DFT results

Within vdW-DF2, CdHg$_2$Se$_2$Te(100) surface (space group No. 36) (6.6 Å film) is found to have a VBM depth below vacuum of 5.81 eV.
Within mBEEF, CsRbY$_2$Se$_4$(11$\bar{2}$0) surface (space group No. 187) (6.3 Å film) is found to have a VBM depth below vacuum of 4.27 eV.
Within r²SCAN, a film with its surfaces parallel to the (110) planes of Sr$_2$AuBi (about 8 Å thick, with Sb for the outermost Bi) is found to have a VBM depth below vacuum of 3.11 eV.
Within PBEsol, Sr$_4$O$_3$F$_2$(010) surface (space group No. 12) (3.6 Å film) is found to have a VBM depth below vacuum of 3.44 eV.
Within AM05, the (100) surface of SrScAgTe3 (space group P21/m) (16.2 Å film) is found to have a VBM depth below vacuum of 4.99 eV.
Within PBEsol, InAl$_3$As$_3$Sb(010) surface (space group No. 8) (4.2 Å film) is found to have a VBM depth below vacuum of 5.40 eV.
Within r²SCAN, scheelite LiYF$_4$(001) surface (8.0 Å film) is found to have a VBM depth below vacuum of 9.19 eV.
Within r2SCAN+D3(BJ)-ATM, a two-dimensional (2D) nanosheet of MoSSe is found to have a VBM depth below vacuum of 5.83 eV.